{"compound": "In2GaAlSbP3", "space_group": "Pm, No. 6", "method": "GGA-PBEsol", "heat of formation [eV atom⁻¹]": -0.25}
{"compound": "BaTl2Te4", "space_group": "Cccm", "method": "TM", "heat of formation [eV atom⁻¹]": -0.61}
{"compound": "KInGe2O6", "space_group": "C2/c", "method": "GGA-PBEsol", "heat of formation [eV atom⁻¹]": -1.77}
{"compound": "Sc4PbGe3", "space_group": "Cm, No. 8", "method": "DFT-LDA", "heat of formation [eV atom⁻¹]": -0.77}
{"compound": "CuAg3Zn4", "space_group": "P4/mmm, No. 123", "method": "HSE06 hybrid DFT", "remark": "doubtful: it includes the strain energy of another functional's geometry", "heat of formation [eV atom⁻¹]": -0.07}
{"compound": "Pt4Pd6LiCu", "space_group": "I4/mmm, No. 139", "method": "r2SCAN meta-GGA", "heat of formation [eV atom⁻¹]": -0.11}
{"compound": "NbC", "space_group": "Cmcm", "method": "PET-OMat-S (machine-learned potential)", "heat of formation [eV atom⁻¹]": -0.21, "measured": "NbC (B1, Fm-3m): formation enthalpy = -33.7 kcal/mol (298 K)"}
{"compound": "Zr2Ir3Ga2", "space_group": "R-3m, No. 166", "method": "vdW-DF-C09", "remark": "doubtful: it includes the strain energy of another functional's geometry", "heat of formation [eV atom⁻¹]": -0.66}
{"compound": "KYO2", "space_group": "P63/mmc", "method": "r²SCAN+D3(BJ)-ATM", "heat of formation [eV atom⁻¹]": -3.07}
{"compound": "GaAlP2", "space_group": "R3m, No. 160", "method": "PBEsol+D3(BJ)", "heat of formation [eV atom⁻¹]": -0.43}
{"compound": "BaC2N2S2", "space_group": "C2/c, No. 15", "method": "GGA-PBEsol", "heat of formation [eV atom⁻¹]": -0.47}
{"compound": "Zr3Mn3Co3Si2Ge", "space_group": "Imm2, No. 44", "method": "r2SCAN meta-GGA", "heat of formation [eV atom⁻¹]": -0.27}